Computed values

With r2SCAN+rVV10, we obtain for C14H14N12O6Zn [P-1, #2] a ratio of bulk to shear moduli (K/G) of 2.46, a longitudinal elastic wave velocity (vl) of 3.95 km s⁻¹, a shear-wave speed cs of 2.03 km s⁻¹, a mean sound speed of 2.27 km s⁻¹, a θD of 319 K and a minimum lattice thermal conductivity of 0.99 W/(m K).

Calculations on VFeAl12 [Amm2, #38] with r2SCAN yield a maximum sphere-projected spin moment of 0.34 μ_B.

Calculations on BaSr2SiO [P4/mmm, #123] with r2SCAN+rVV10 yield a per-atom electron population of the occupied Ba(5p) states of 5.9, a centre of gravity of the occupied Ba 5p states with respect to the Fermi energy of -13.82 eV, a per-atom electron population of the occupied Si(3p) states of 4.3, a centre of gravity of the occupied Si 3p states with respect to the Fermi energy of -1.28 eV, a per-atom electron population of the occupied O(2p) states of 5.4 and a centre of gravity of the occupied O 2p states with respect to the Fermi energy of -4.52 eV.

With r2SCAN+U, we obtain for Ba2ZnNpO6 [Fm-3m, #225] a per-atom electron population of the occupied Np(5f) states of 3.6, an occupied Np 5f band center relative to the valence band maximum of -1.57 eV, a per-atom electron population of the occupied O(2p) states of 4.9 and an occupied O 2p band center relative to the valence band maximum of -2.18 eV.